When LiCuNpS3 (Cmcm) is calculated with DFT-r2SCAN, the quadrupole coupling size (Cu) is 3.61 MHz and the highest NQR line (Cu) is 1.82 MHz.
When SnCuNi2 (Pmmn, No. 59) is calculated with DFT-r2SCAN, the quadrupole coupling size (Cu) is 4.99 MHz, the highest NQR line (Cu) is 2.51 MHz, the field gradient Vzz (Sn) is 2.22 ×10²¹ V/m² and the field gradient's asymmetry (Sn) is 0.13.